Simulation summary

formula  case  theory  remark  result
Ge-Si bond breaking by OH⁻(aq) in SiGe modeled as a Ge(SiH3)2(OH)-SiH3 cluster  explicit solvation by 3 extra waters, 1 molar etchant, direct channel, not via an adduct  ωB97M-V/SMD//B3LYP-D4  this method missed its lab check  Gibbs free energy of the reactant complex relative to the separated reactants at 25 °C 10.6 kJ mol⁻¹; relative Gibbs energy ΔG of the intermediate (bond cleaved, incoming group bound to the central atom, 25 °C, separated reactants as zero) 76.9 kJ mol⁻¹; relative free energy of the second transition structure (H transfer) at 25 °C, with the sum of the isolated reactants set to zero 87.4 kJ mol⁻¹; relative Gibbs energy of the post-reaction complex (25 °C, separated reactants as zero) 4.3 kJ mol⁻¹
aqueous-phase scission of the Si-C linkage by H3PO4 in the SiF3-CH3 cluster representing a low-κ SiCOH dielectric  3 added explicit waters, c(etchant) = 1 mol/L, along the associative path  ωB97M-V/SMD//B3LYP-D4  this method missed its lab check  Gibbs free energy of the reactant complex relative to the separated reactants at 25 °C 31.7 kJ mol⁻¹; first transition-state free energy referenced to the reactants at infinite separation (silicon–oxygen bond formation, 25 °C) 41.6 kJ mol⁻¹; ΔG(separated reactants → intermediate adduct) at 25 °C 40.1 kJ mol⁻¹; Gibbs energy of the second transition state relative to the separated reactants (Si-O forms, Si-C breaks and H transfer, 25 °C) 161.1 kJ/mol; relative Gibbs energy of the post-reaction complex (25 °C, separated reactants as zero) -42.2 kJ mol⁻¹
neutral Si–O bond hydrolysis in SiF3–OSiF3 (SiO2 cluster model) in water  model with 3 extra explicit waters, reacting associatively in pure water  PBE0-D3(BJ)/SMD//B3LYP-D4  this method missed its lab check  Gibbs free energy of the reactant complex relative to the separated reactants at 25 °C 20.8 kJ mol⁻¹; first transition-state free energy referenced to the reactants at infinite separation (silicon–oxygen bond formation, 25 °C) 24.2 kJ mol⁻¹; relative Gibbs energy of intermediate 1 (adduct, 25 °C, separated reactants = 0) -8.2 kJ mol⁻¹; free energy of intermediate 2 (an adduct) with respect to the isolated reactants at 25 °C -7.9 kJ mol⁻¹; free energy of the third transition state (Si-O bond breaking with hydrogen transfer) with respect to the isolated reactants at 25 °C 15.4 kJ mol⁻¹; relative Gibbs energy of the post-reaction complex (25 °C, separated reactants as zero) -0.5 kJ mol⁻¹
the aqueous cleavage of the Si-O bond of Si(OH)3-OSi(OH)3 (a cluster model of SiO2) by acid hydrolysis with H3O⁺  1 further explicit water, etchant at 1 mol/L, associative path  ωB97M-V/C-PCM//B3LYP-D4  this method missed its lab check; with so few waters the separated reactants lie too high, so the etchant seems too reactive  Gibbs free energy of the reactant complex relative to the separated reactants at 25 °C 16.1 kJ mol⁻¹; ΔG(separated reactants → intermediate adduct) at 25 °C 64.7 kJ mol⁻¹; ΔG(TS2, Si–O cleavage + H transfer) vs. separated reactants at 25 °C 73.3 kJ mol⁻¹; relative Gibbs energy of the post-reaction complex (25 °C, separated reactants as zero) 38.1 kJ mol⁻¹
aqueous cleavage of the Ge-Ge bond of GeH3-GeH3 (a cluster model of germanium) by OH⁻  explicit solvation by 3 extra waters, 1 molar etchant, direct channel, not via an adduct  DLPNO-CCSD(T)/CBS//B3LYP-D4 plus ωB97M-V/SMD solvation  this method missed its lab check  Gibbs free energy of the reactant complex relative to the separated reactants at 25 °C 33.6 kJ mol⁻¹; ΔG(TS1) vs. separated reactants (Ge-O forms, Ge-Ge breaks, H transfer, 25 °C) 98.5 kJ mol⁻¹; relative Gibbs energy ΔG of the intermediate (bond cleaved, incoming group bound to the central atom, 25 °C, separated reactants as zero) 78.9 kJ mol⁻¹; relative free energy of the second transition structure (H transfer) at 25 °C, with the sum of the isolated reactants set to zero 105.2 kJ mol⁻¹; relative Gibbs energy of the post-reaction complex (25 °C, separated reactants as zero) 35.0 kJ mol⁻¹
aqueous oxidation of the Si-Si bond of Si(OH)3-SiH3 (a cluster model of silicon) by peracetic acid with HF  extra explicit H2O: 3, etchant: 1 M and preassociated, oxidation: multistep  r2SCAN-D4/SMD//B3LYP-D4  this method missed its lab check  Gibbs free energy of the reactant complex relative to the separated reactants at 25 °C 9.4 kJ mol⁻¹; free energy of TS1 with respect to the isolated reactants at 25 °C (Si–O formation with 2 H transfers) 56.4 kJ mol⁻¹; ΔG(separated reactants → intermediate adduct) at 25 °C 53.8 kJ mol⁻¹; free energy of the second transition state (Si–O bond forming, Si–Si and O–O bonds breaking, hydrogen transfer) with respect to the isolated reactants at 25 °C 41.2 kJ mol⁻¹; relative Gibbs energy of the post-reaction complex (25 °C, separated reactants as zero) -527.1 kJ mol⁻¹
Si-O bond breaking by OH⁻(aq) in SiO2 modeled as a SiF3-OSi(OH)3 cluster  3 added explicit waters, c(etchant) = 1 mol/L, along the associative path  ωB97M-V/C-PCM//B3LYP-D4  this method missed its lab check  Gibbs free energy of the reactant complex relative to the separated reactants at 25 °C -25.5 kJ mol⁻¹; relative Gibbs energy of intermediate 1 (adduct, 25 °C, separated reactants = 0) -94.0 kJ mol⁻¹; G_rel(TS2) at 25 °C (Si–O bond making, isolated reactants = 0) -59.6 kJ mol⁻¹; free energy of intermediate 2 (an adduct) with respect to the isolated reactants at 25 °C -65.0 kJ mol⁻¹; ΔG‡(TS3) relative to separated reactants (Si–O scission + 3 H transfers, 25 °C) -17.0 kJ mol⁻¹; relative Gibbs energy of the post-reaction complex (25 °C, separated reactants as zero) -85.0 kJ mol⁻¹
Si–N bond cleavage by aqueous HF2⁻ in the silicon nitride cluster model Si(NH2)2(OH)-N(SiH3)2  3 added explicit waters, c(etchant) = 1 mol/L, along the associative path  PBE0-D3(BJ)/SMD//B3LYP-D4  this method missed its lab check  Gibbs free energy of the reactant complex relative to the separated reactants at 25 °C 10.4 kJ mol⁻¹; first transition-state free energy referenced to the reactants at infinite separation (silicon–fluorine bond formation, 25 °C) 40.5 kJ mol⁻¹; relative Gibbs energy of intermediate 1 (adduct, 25 °C, separated reactants = 0) -12.6 kJ mol⁻¹; free energy of intermediate 2 (an adduct) with respect to the isolated reactants at 25 °C 27.0 kJ mol⁻¹; free energy of the H-transfer transition state TS3 relative to the isolated reactants at 25 °C 46.1 kJ mol⁻¹; G(INT3, adduct) − G(separated reactants) at 25 °C 41.2 kJ mol⁻¹
aqueous-phase reaction of the [GeF4-F]⁻ anion with water to break the Ge-F bond  model with 3 extra explicit waters, reacting associatively in pure water  ωB97M-V/C-PCM//B3LYP-D4  this method missed its lab check  Gibbs free energy of the reactant complex relative to the separated reactants at 25 °C 27.9 kJ mol⁻¹; first transition-state free energy referenced to the reactants at infinite separation (germanium–oxygen bond formation, 25 °C) 31.7 kJ mol⁻¹; relative Gibbs energy of intermediate 1 (adduct, 25 °C, separated reactants = 0) -22.7 kJ mol⁻¹; free energy of intermediate 2 (an adduct) with respect to the isolated reactants at 25 °C 1.7 kJ mol⁻¹; free energy of the third transition state (Ge-F bond breaking with hydrogen transfer) with respect to the isolated reactants at 25 °C 35.2 kJ mol⁻¹; relative Gibbs energy of the post-reaction complex (25 °C, separated reactants as zero) 0.8 kJ mol⁻¹
aqueous oxidation of the Si-H bond of Si(SiH3)(CH3)(OH)-H (a cluster model of silicon with carbon) by HO2⁻  extra explicit H2O: 3, etchant: 1 mol/L, reaction type: multistep oxidation  DLPNO-CCSD(T)/CBS//B3LYP-D4 plus ωB97M-V/SMD solvation  this method missed its lab check  Gibbs free energy of the reactant complex relative to the separated reactants at 25 °C -6.1 kJ mol⁻¹; ΔG(separated reactants → intermediate adduct) at 25 °C 15.5 kJ mol⁻¹; ΔG(25 °C) for separated reactants → TS2 (Si–H and O–O cleavage with H–O formation and H transfer) 47.7 kJ mol⁻¹; relative Gibbs energy of the post-reaction complex (25 °C, separated reactants as zero) -449.4 kJ mol⁻¹
the aqueous cleavage of the Hf-O bond of Hf(OH)3-OZr(OH)3 (a cluster model of doped or mixed HfO2) by F⁻  3 further explicit waters, etchant at 1 mol/L, a path on which the metal first binds the new group  PBE0-D3(BJ)/SMD//B3LYP-D4  this method missed its lab check; includes the metal's uptake of water; the metal may hold too few waters; forms with a further bridge, which can be much lower, were left out  Gibbs free energy of the reactant complex relative to the separated reactants at 25 °C -19.7 kJ mol⁻¹; first transition-state free energy referenced to the reactants at infinite separation (hafnium–fluorine bond formation, 25 °C) -2.6 kJ mol⁻¹; Gibbs free energy of the first intermediate (bond intact, new non-water ligand on the metal) relative to the separated reactants at 25 °C -74.8 kJ mol⁻¹; free energy of the second transition state (2 hydrogen transfers) with respect to the isolated reactants at 25 °C -39.2 kJ mol⁻¹; free energy of intermediate 2, with the bond unbroken and a new non-aqua ligand on the metal centre, relative to the isolated reactants at 25 °C -71.1 kJ mol⁻¹; relative Gibbs energy of TS3 (Hf-O scission, 25 °C, separated reactants = 0) -20.3 kJ mol⁻¹
wet-etch step in which aqueous OH⁻ cleaves Ge(OH)3-F at the Ge-F bond  3 added explicit waters, c(etchant) = 1 mol/L, along the associative path  PBE0-D3(BJ)/SMD//B3LYP-D4  this method missed its lab check  Gibbs free energy of the reactant complex relative to the separated reactants at 25 °C -22.0 kJ mol⁻¹; free energy of TS1 with respect to the isolated reactants at 25 °C (Ge–O formation with 2 H transfers) 4.9 kJ mol⁻¹; ΔG(separated reactants → intermediate adduct) at 25 °C -45.6 kJ mol⁻¹; free energy of the second transition state (Ge–F bond breaking) relative to the isolated reactants at 25 °C -27.5 kJ mol⁻¹; relative Gibbs energy of the post-reaction complex (25 °C, separated reactants as zero) -49.0 kJ mol⁻¹